First-principles data

Crystal & Space group & Functional & Remark & Highest Γ-point phonon frequency [cm-1] \\
\hline
C5H5FBrN & P21/m, monoclinic & rVV10 & without LO-TO splitting & 3177 \\
ZnAs2Te & R3m, rhombohedral & rev-vdW-DF2 & without LO-TO splitting & 248 \\